Computed values

formula & space group & case & functional & remark & total (electronic + ionic) dielectric constant & observed \\
\hline
HfSiC2 & P6_3mc, No. 186 & (10-10) plane strained biaxially by +0.5% & PBEsol & doubtful & 19.1 & - \\
rutile TiO2 & - & pressure: 12 GPa & PBE & doubtful & 176.9 & TiO2 (rutile, P42/mnm) at ambient pressure: static permittivity 96 (293 K, 1 kHz to 100 MHz) \\
AlBN2 & P3m1 & at 4 GPa & AM05 & - & 10.0 & - \\
cubic perovskite KMgF3 & - & - & PBEsol & - & 6.8 & static permittivity 5.98 \\